Calculated properties

Task: estimate the PBEsol result for Na2CdSnSe2S2 in C2, No. 5.
Answer: energy of formation -0.7 eV per atom

Task: estimate the r2SCAN result for Ga2Al2BSb5 in R3m, No. 160.
Answer: energy of formation 0.0 eV per atom

Task: estimate the HSE06 result for C2GeSi9 in P3m1, No. 156.
Answer: energy of formation 0.3 eV per atom

Task: estimate the PET-OMAD-S (machine-learned potential) result for RuW3CN3 in P-6m2.
Answer: energy of formation -0.1 eV per atom

Q: What does PET-OMat-S (machine-learned potential) give for Pb2SSe in I-42d, No. 122?
A: The energy of formation is -0.4 eV per atom.

Task: estimate the WC result for Sr2FeAuP2 in P-6m2, No. 187 (remark: not the ground state).
Answer: energy of formation -0.7 eV per atom

Task: estimate the PBEsol result for HfW3B4 in Pmm2, No. 25.
Answer: energy of formation -0.6 eV per atom

Q: What does PBEsol give for Li4TeSeS4 in C2/m, No. 12?
A: The energy of formation is -0.7 eV per atom.

Task: estimate the PBEsol+D3(BJ) result for Ca2CdSbBi in Cmc2_1, No. 36 (remark: doubtful: it includes the strain energy of another functional's geometry).
Answer: energy of formation -0.7 eV per atom

Task: estimate the rev-vdW-DF2 result for LaYSb2B2N2 in P4mm, No. 99 (remark: doubtful: it includes the strain energy of another functional's geometry).
Answer: energy of formation -0.4 eV per atom

Task: estimate the LDA result for TiNiCuIn in F-43m, No. 216.
Answer: energy of formation -0.3 eV per atom

Task: estimate the r2SCAN result for MnPd5P in P4/mmm, No. 123.
Answer: energy of formation -0.5 eV per atom